First-principles data

crystal & symmetry & theory & result \\
\hline
Y$_{4}$AlGe$_{3}$ & No. 25 & r²SCAN & unscreened Drude ħω_p 3.34 eV; lowest principal unscreened plasma frequency 1.75 eV; lowest plasmon frequency 14.61 eV; percentage of solar radiation absorbed by an opaque slab 53 %; visible transmittance T$_{vis}$ at a film thickness of 10 nm 31 %; hyperbolic window width 0.00 eV \\
AgZr$_{2}$N & #63 & r²SCAN & unscreened Drude ħω_p 3.10 eV; lowest principal unscreened plasma frequency 2.49 eV; lowest plasmon frequency 14.14 eV; localised surface plasmon Q factor (−ε$_{1}$/ε$_{2}$) for 633 nm light 0.17; percentage of solar radiation absorbed by an opaque slab 43 %; visible transmittance T$_{vis}$ at a film thickness of 10 nm 28 % \\